| Compound | Symmetry | System | Functional | Remark | Substitution energy [eV] |
|---|---|---|---|---|---|
| ZnCaRb2F6 | Fm-3m | bromine substitutional on fluorine, 1 in every 24 substituted | DFT-PBEsol | - | 3.35 |
| L12 TiAl3 | Pm-3m | V substituting for Ti, 1 in 8 | r2SCAN+SOC | doubtful: it includes the strain energy of another functional's geometry | 0.98 |
| chalcopyrite AgAlSe2 | I-42d | P substituting for Al, 1 in 8 | DFT-r2SCAN | - | 3.99 |
| ordered Cd0.75Hg0.25S | P-43m | aluminum substitutional on mercury, 1 in every 4 substituted | DFT-r2SCAN | doubtful | -1.60 |
| La2YNi2B2N3 | I4/mmm | S substituting for N (next to 1 B), 1 in 15 | DFT-PBEsol | - | 1.25 |
| In3Sc2La | P4/mmm | manganese substitutional on scandium, 1 in every 8 substituted | DFT-HSE06 | doubtful | 0.84 |
| ordered Zr0.25Ti0.75Au | P4mm | niobium substitutional on zirconium, 1 in every 4 substituted | DFT-HSE06 | - | 0.60 |
| ferroelectric TaLiO3 | - | hafnium substitutional on lithium, 1 in every 8 substituted | SevenNet-l3i5+D3(BJ) (machine-learned potential) | - | 1.05 |
| IrTiSi | Pnma | tungsten substitutional on titanium, 1 in every 8 substituted | optB86b-vdW | doubtful: it includes the strain energy of another functional's geometry | 1.64 |
| Ni3VSe4 | P-43m | tantalum substitutional on vanadium, 1 in every 4 substituted | DFT-HSE06 | doubtful: it includes the strain energy of another functional's geometry | -0.24 |
| Ni2Y2O7 | Fd-3m | phosphorus substitutional on oxygen (next to 2 Ni), 1 in every 28 substituted | DFT-PBEsol | - | 1.44 |
| 4H-SnS2 | - | tellurium substitutional on sulfur (site 2 of 2), 1 in every 16 substituted | DFT (LDA) | doubtful: it includes the strain energy of another functional's geometry | 0.98 |